First-principles data

ScInN2 (Pmmn), (010) surface, 4.6 Å film; rev-vdW-DF2; calculated smallest direct gap 1.736 eV
HfS₆TaZr, neutral vacant sulfur site (next to 1 Hf and 2 Ta) in a sheet, 27-atom cell; DFT-PBE (remark: doubtful); average DOS within approximately ±0.4 eV of the Fermi level 0.332 states/eV per atom